crystal, space group, system, theory, remark, result
ZrSi2, Cmcm, "point defect O_{i}, energetically preferred site, O with 1 Si and 1 Zr neighbors, H2O as the O source, H2 released", DFT-r2SCAN, not checked against measurements, solution energy E_sol excluding zero-point energy 1.03 eV; E_sol (with ZPE) 0.81 eV
[001] asymmetric tilt Σ5 (670)/(9-20) GB of fcc-Rh, -, -, DFT-r2SCAN, not checked against measurements, "work of separation W_sep to relaxed, clean crystal surfaces 3.87 J m⁻²; ideal brittle fracture energy of the perfect lattice on the GB planes 5.47 J m⁻²"
reaction AlH2(dmap)* → AlH(dmap)* + H* on Al-terminated Ni2Al3(10-11), -, dmap: 1-dimethylamino-2-propoxide, harmonic transition-state theory on r²SCAN+rVV10//rev-vdW-DF2, the same calculation in rev-vdW-DF2 missed its lab check on barriers, "log10 kf(200 °C) in s⁻¹ 7.1; log10 kf(300 °C) in s⁻¹ 8.2; log10 kf(400 °C) in s⁻¹ 9.0; log10 of the reverse rate constant in s⁻¹ at 300 °C, per site at unit coverages 9.2; log10 of the probability of reaction per surface impingement from the gas at 300 °C 0.0"
perovskite PbTiO3, -, "(111) film at 0% biaxial strain, space group Cm", DFT-PBEsol, not checked against measurements, strain energy relative to the unstrained cell 35.4 meV per formula unit; average in-plane normal stress (positive in tension) 2.7 GPa
"oxygen interstitial defect in a-Ga-Zn-O, Ga/Zn = 1/1", -, averaged over sites, DFT-r2SCAN, "a learned potential made the glass; not checked against measurements, and a related check on crystals missed", (−2/0) defect level above the top of the valence band 0.48 eV
beta-Ga2O3, -, "(Mg_{Ga}–N_{O}) defect complex, charge +3, spin 1/2, on the O site with 3 Ga at a mean 1.91 Å and the Ga site with 6 O at a mean 2.00 Å, about C1 symmetry, nucleus: Ga with 6 O at 1.89 to 2.25 Å, 3.01 Å from the atom with the most spin", DD-PBE0 on HSE06 geometries, -, nuclear quadrupole coupling constant (NQCC) of gallium-69 23.3 MHz; spin-up minus spin-down electron count in the atom's Voronoi cell 0.001 electrons
w-AlN, -, "point defect Mg_{i}, neutral defects, 1 × 10²⁰ cm⁻³, directionally averaged", HSE06 (partly with r²SCAN force constants) + T-matrix and Boltzmann transport, the same calculation in r2SCAN missed its lab check, lattice thermal conductivity at room temperature with defect scattering from force-constant changes only (defect mass neglected) 130 W m⁻¹ K⁻¹
amorphous InGaZnO_x (In/Ga/Zn molar ratio 1/1/2), -, "O atom (bonded to 1 Ga and 2 Zn; 3.14 Å from the defect) (the higher in coupling of 2 such) at an O vacancy (charge 0; the missing O was bonded to 1 Ga and 3 Zn; nearest metals Ga at 1.4 Å, Zn at 1.7 Å, Zn at 1.7 Å, Zn at 2.3 Å and Zn at 3.3 Å)", DFT-r2SCAN, such values missed their lab check; a learned potential made the glass, ¹⁷O quadrupole coupling constant (C_Q) 5.57 MHz; asymmetry ηQ of the quadrupole coupling tensor 0.10